| crystal | symmetry | case | functional | remark | result |
|---|---|---|---|---|---|
| dissociation of adsorbed CH2OH into adsorbed HCHO and H on Rh(100) | - | - | rev-vdW-DF2 | - | TS O···H distance (bond cleavage) 1.45 Å; rigid-slab imaginary frequency at the first-order saddle point, given as a positive number 878 1/cm; q_ads(TS), net Bader charge -0.22 e; E_ZPE(TS) − E_ZPE(IS) -0.22 eV |
| wz-ZnO:Li,Sc with 4.17% Li and 4.17% Sc as percentages of all cation sites | - | fully relaxed, one Zn44Li2Sc2O48 SQS, uniform switching through the layered hexagonal (P6_3/mmc) structure | HSE06 on r2SCAN+rVV10 geometries | - | computed Eg (at the transition state) 2.75 eV |
| amorphous indium zinc oxide with an atomic In:Zn ratio of 1:3 | - | O atom (bonded to 1 In and 3 Zn; 2.77 Å from the defect) at an O vacancy (charge 0; the missing O was bonded to 4 Zn; nearest metals Zn at 1.2 Å, Zn at 1.5 Å, Zn at 2.6 Å, Zn at 3.0 Å and Zn at 3.0 Å) | LAK on r2SCAN geometries | such values missed their lab check; a learned potential made the glass; it may ionize in a larger cell; includes a lasting rearrangement of the glass | C_Q(¹⁷O) 2.61 MHz |
| clean monoclinic ZrO2(-111) surface | - | C atom (bonded to 3 H and C; one of 2 alike) of intact adsorbed ZnEt2, at a coverage of 0.75/nm² | PBEsol ΔSCF on r2SCAN+rVV10 geometries | its lab check passed, but had no case like this | C 1s binding energy (referenced to the vacuum level of the adsorbate-free surface, calibrated to one measured line) 289.68 eV |
| heavily yttrium-doped InP (F-43m, 1.2×10²¹ dopant atoms/cm³ on 6.25% of the indium sites) | - | ordered doping with neutral centers, lattice parameters constrained to undoped r2SCAN+rVV10 values, excluding spin-orbit coupling | TASK on r2SCAN geometries | not checked against measurements | dopant scattering strength for electrons 0.81 eV from the band edge at scattering vector 1.07 Å⁻¹, as rms matrix element times cell volume 72 eV Å³ |
| β-Si3N4 | P63/m | C on Si's site next to Ge on Si's site, in its lowest form at each charge | HSE06 | the supercell may bias an open shell's anisotropy; its two charges lie on unlike sites or axes; not checked against measurements | ε(0/-1) − E_VBM at ΔV/V = +1.5% (hydrostatic) 3.982 eV; (0/-1) charge transition level above the VBM at -2% biaxial strain in the (001) plane 4.211 eV; thermodynamic transition level (0/-1) relative to the valence band maximum, uniaxial stress along [100] giving -1% strain, energetically preferred orientation 4.142 eV; thermodynamic transition level (0/-1) relative to the valence band maximum, uniaxial stress along [100] giving +1% strain, energetically preferred orientation 4.135 eV |
| gaseous Mg(EtCp)(OH) | - | name: (ethylcyclopentadienyl)(hydroxo)magnesium | CCSD(T)//ωB97X-D3(BJ) | not checked against measurements | vertical ionization energy 8.56 eV; first adiabatic ionization energy 8.17 eV |
| aqueous-phase scission of the germanium–silicon bond in GeH2(SiH3)-SiH3 (a molecular model for SiGe) by the OH⁻ ion | - | 2 additional explicit water molecules, 1 M etchant, direct pathway without adduct formation | ωB97M-V/SMD//B3LYP-D4 | this method missed its lab check; ωB97M-V's barriers for Ge and SiGe are far above those from measured etch rates | effective activation Gibbs energy at 25 °C (maximum rise above the lowest preceding minimum, reactants included) 104.1 kJ mol⁻¹; log10(k_Eyring/s⁻¹) per bond at 25 °C with 1 mol/L etchant -5.5; log_10 of the per-bond second-order Eyring rate constant (M⁻¹ s⁻¹) at 25 °C in the dilute limit -5.5 |
| monoclinic gallium sesquioxide | - | sulfur–magnesium defect pair (S_O–Mg_Ga), charge 0, spin 1/2, on the O site with 3 Ga at a mean 1.91 Å and the Ga site with 6 O at a mean 2.00 Å, about C1 symmetry, nucleus: Ga with 3 O at 1.81 to 1.83 Å and 1 S at 2.21 Å, 2.21 Å from the atom with the most spin | HSE06 | this charge is never the stable one; the isotropic part lacks core polarization | ⁶⁹Ga isotropic hyperfine coupling -48.5 MHz; axial hyperfine coupling constant b of ⁶⁹Ga (with A∥ = a + 2b) -1.75 MHz |
| a parallel bilayer of GaSe sliding from AbbA BccB to AbbA CaaC stacking | - | under a vertical pressure of 8 GPa, sites lettered from the bottom, anions in capitals | r2SCAN+rVV10 | not checked against measurements; the shear stress is rough | interlayer shear strength 1471 MPa |
| reaction Mo((CH3)3CN)2(N(CH3)2)2* → Mo((CH3)3CN)2(CH3NCH2)(N(CH3)2)* + H* on Si-terminated tetragonal MoSi2(112) precovered with 1.8 (CH3)3CN per nm² | - | supercell area of 1.65 nm² | harmonic transition-state theory on optB88-vdW//rev-vdW-DF2 | the same calculation in rev-vdW-DF2 missed its lab check on clean surfaces' barriers; the barrier may be far too high, as the path may not begin at the reactant's lowest pose; the surface itself rearranges; only an estimate, as no saddle converged; may be too fast, as any rise to the separated fragments isn't counted | log10 of the unblocked reaction probability per gas-surface encounter at 300 °C (no blocking by the layer) -4.3 |
| aluminium nitride | - | zirconium–titanium defect pair (Zr_Al–Ti_Al), most stable configuration of each charge state | DD-r2SCAN | the spin is unsure; not checked against measurements | lowest principal elastic dipole moment at charge -1 and EF = Ev (positive sign: defect expands the lattice) 2.7 eV; intermediate principal component of the defect elastic dipole in charge state -1, Fermi energy at the valence-band maximum, positive for a defect that expands the host 29.6 eV; highest principal component of the elastic dipole tensor, P_max (charge state -1, Fermi level at the valence band maximum, positive for expansion of the host) 31.5 eV |